formula & space group & case & functional & result \\
\hline
Cu1 In1 Pd2 & P3m1, No. 156 & - & r2SCAN & a 2.938 Å; c-axis lattice parameter 8.502 Å \\
(11-20) Cs1 I1 O6 Ti1 surface & P312, No. 149 & film thickness 7.8 Å & HSE06 & surface energy σ 0.5 J/m2 \\